DFT results

Compound & Symmetry & Case & Theory & Remark & Ionization energy [eV] \\
\hline
GaInN$_2$ (100) & Pmc2$_1$, #26 & film thickness 8.3 Å & GGA-PBEsol & - & 5.4 \\
Na$_2$FrAsS$_4$ (100) & I$\bar{4}$2m, #121 & film thickness 7.2 Å & r²SCAN & - & 5.8 \\
Tl5Br4I & C2/m & (100) surface, 13.5 Å film & HSE & - & 5.9 \\
ZrCu$_2$S$_3$ (001) & C2/m, #12 & film thickness 19.2 Å & BEEF-vdW & - & 5.0 \\
Cd$_5$S$_4$Se (100) & I$\bar{4}$, #82 & film thickness 9.3 Å & HSE & - & 6.4 \\
Al$_3$GaAs$_3$Sb (11$\bar{2}$0) & P3m1, #156 & film thickness 6.1 Å & LDA & - & 5.3 \\
AlGa$_3$PSb$_3$ (11$\bar{2}$0) & P3m1, #156 & film thickness 10.5 Å & r²SCAN+SOC & - & 4.9 \\
Sn2TeSe6 & - & sheet & GGA-PBEsol & - & 5.6 \\
Zr$_3$Hf$_2$S$_7$Se$_3$ & - & 2D slab & HSE12s & - & 6.6 \\
Ca$_2$Ge$_3$O$_8$ (110) & C2/m, #12 & film thickness 10.3 Å & OFR2 & - & 6.4 \\
Bi$_2$Rh (010) & P2$_1$/c, #14 & film thickness 6.8 Å & r²SCAN & - & 4.2 \\
In$_3$PAs$_2$ (100) & I$\bar{4}$m2, #119 & film thickness 6.4 Å & GGA-PBEsol & - & 5.0 \\
Ag$_3$KTe$_2$ (110) & C2/m, #12 & film thickness 13.0 Å & HSE & - & 4.6 \\
HfZrO4 & I41/amd & (110) surface, 3.6 Å film & GGA-PBEsol & - & 5.9 \\
MnTl$_2$Cl$_2$Br$_4$ (101) & I4/mmm, #139 & film thickness 17.1 Å & GGA-PBEsol & - & 6.4 \\
MgZrN2 & I41/amd & (101) surface, 4.0 Å film & LDA & - & 4.6 \\
LiCaAs & Pnma & (001) surface, 3.9 Å film & HSE & - & 3.1 \\
copper cadmium germanium sulfide (100) & I$\bar{4}$2m, #121 & film thickness 10.9 Å & HSE & - & 6.6 \\
K2CdSnS4 & I-4 & (100) surface, 7.2 Å film & HSE & - & 6.3 \\
GaIn$_3$Se$_3$S & - & zinc-for-gallium substitution in a sheet, 1 out of 4 & WC & - & 5.6 \\
Bi2SSe2 & R3m & sheet, 1 layer & r²SCAN+D3(BJ) & doubtful & 6.6 \\
AlIn$_4$N$_3$P$_2$ (11$\bar{2}$0) & R3m, #160 & film thickness 5.5 Å & GGA-PBEsol & - & 4.9 \\
HgCdAsBr & Pmma, #51 & 2D slab, 2 monolayers & HSE06+D3 & - & 6.0 \\
potassium cuprate(III) & Cmcm, #63 & (100) surface, film thickness 6.7 Å & GAM & - & 3.7 \\